First-principles data

| Formula | Space group | System | Functional | Remark | Result |
|---|---|---|---|---|---|
| Ga$_4$Rh | P$\bar{4}$2$_1$c | - | MS-B86bl | - | average DOS within approximately ±0.2 eV of the Fermi level 0.271 states/eV per atom |
| SrAu2AgGe | Imm2 | - | DFT-PBEsol | - | average DOS within approximately ±0.2 eV of the Fermi level 0.425 states/eV per atom; Hill shear modulus 15.94 GPa; VRH-averaged elastic modulus E 44.84 GPa; ν$_H$ 0.406; polycrystalline P-wave velocity 3.142 km s⁻¹; S-wave velocity of the polycrystalline material 1.248 km s⁻¹ |
| AlNNiSc | P4/nmm | - | DFT (LDA) | - | average DOS within approximately ±0.2 eV of the Fermi level 0.447 states/eV per atom |
| Fe$_2$InNb(1 1 0) slab | Fm$\bar{3}$m | 4.3-Å-thick slab | DFT (r2SCAN) | - | average DOS within approximately ±0.2 eV of the Fermi level 1.012 states/eV per atom; near-E$_F$ spin polarization -8.88 %; maximum local spin moment 2.798 μ_B |
| MoTa$_5$(1 0 0) slab | C2/m | 4.9-Å-thick slab | MVS | - | average DOS within approximately ±0.2 eV of the Fermi level 0.483 states/eV per atom |
| Sb$_2$ScY(11$\bar{2}$0) slab | P$\bar{3}$m1 | 12.6-Å-thick slab | DFT (r2SCAN) | - | average DOS within approximately ±0.2 eV of the Fermi level 0.131 states/eV per atom |
| CHf$_6$N$_2$(11$\bar{2}$0) slab | P$\bar{3}$1m | 11.1-Å-thick slab | DFT-PBEsol | - | average DOS within approximately ±0.2 eV of the Fermi level 0.929 states/eV per atom |
| Mg8Au3Sn2 | Cmmm | (110) surface, 7.6 Å film | N12-SX | - | average DOS within approximately ±0.2 eV of the Fermi level 0.414 states/eV per atom |
| FeMoV$_2$ | Fm$\bar{3}$m | - | DFT-PBEsol | - | average DOS within approximately ±0.2 eV of the Fermi level 0.547 states/eV per atom; Hill shear modulus 118.3 GPa; VRH-averaged elastic modulus E 306.5 GPa; elastic stiffness c11 477.8 GPa; elastic stiffness c12 134.8 GPa; elastic stiffness c44 91.97 GPa |
| Ag$_2$AlY$_3$(10$\bar{1}$0) slab | P$\bar{3}$m1 | 13.1-Å-thick slab | DFT (r2SCAN) | - | average DOS within approximately ±0.2 eV of the Fermi level 0.790 states/eV per atom |
| ZrRhGe | Pnma | (010) surface, 6.0 Å film | DFT (r2SCAN) | doubtful: the cells may differ in a second way, such as a distortion that only some of them made, so their differences needn't come from the stated change | average DOS within approximately ±0.2 eV of the Fermi level 0.562 states/eV per atom |
| V3Ru | Cmcm | (001) surface, 10.4 Å film | DFT (r2SCAN) | - | average DOS within approximately ±0.2 eV of the Fermi level 0.903 states/eV per atom |
| Mo$_3$Ta$_4$(11$\bar{2}$0) slab | R3m | 9.1-Å-thick slab | DFT-PBEsol | - | average DOS within approximately ±0.2 eV of the Fermi level 0.868 states/eV per atom |
| AlBInSb$_3$(0 1 0) slab | Imm2 | 8.3-Å-thick slab | DFT-PBEsol | - | average DOS within approximately ±0.2 eV of the Fermi level 0.189 states/eV per atom |
| Nb$_3$Ti$_4$(1 1 0) slab | I4/mmm | 4.6-Å-thick slab | HISS | - | average DOS within approximately ±0.2 eV of the Fermi level 0.963 states/eV per atom |
| NbSbTi(1 0 0) slab | I4mm | 7.0-Å-thick slab | vdW-DF3-opt2 | - | average DOS within approximately ±0.2 eV of the Fermi level 1.317 states/eV per atom |
| BaCaLa | P4/nmm | - | DFT (LDA) | - | average DOS within approximately ±0.2 eV of the Fermi level 1.422 states/eV per atom |
| BaCaGaIr(11$\bar{2}$0) slab | R3m | 4.3-Å-thick slab | hybrid DFT (HSE06) | - | average DOS within approximately ±0.2 eV of the Fermi level 0.574 states/eV per atom |
| Al$_3$CoSc$_2$(10$\bar{1}$0) slab | P6$_3$/mmc | 4.5-Å-thick slab | EV93 | - | average DOS within approximately ±0.2 eV of the Fermi level 1.077 states/eV per atom |
| AgInSn$_3$(1 1 0) slab | C2/m | 12.7-Å-thick slab | DFT (r2SCAN) | - | average DOS within approximately ±0.2 eV of the Fermi level 0.365 states/eV per atom |
| Al$_2$BaPt(0 0 1) slab | Cmcm | 3.7-Å-thick slab | hybrid DFT (HSE06) | - | average DOS within approximately ±0.2 eV of the Fermi level 0.440 states/eV per atom |
| BSe$_2$Ta$_2$ | R$\bar{3}$m | freestanding sheet, 3 layers thick | TASK | - | average DOS within approximately ±0.2 eV of the Fermi level 0.272 states/eV per atom |
| AlC$_2$SiTi$_4$(11$\bar{2}$0) slab | P$\bar{6}$m2 | 6.1-Å-thick slab | DFT-PBEsol | - | average DOS within approximately ±0.2 eV of the Fermi level 0.692 states/eV per atom |
| InNdPt | P$\bar{6}$2m | - | SOGGA | - | average DOS within approximately ±0.2 eV of the Fermi level 2.139 states/eV per atom; near-E$_F$ spin polarization 68.35 %; maximum local spin moment 3.056 μ_B |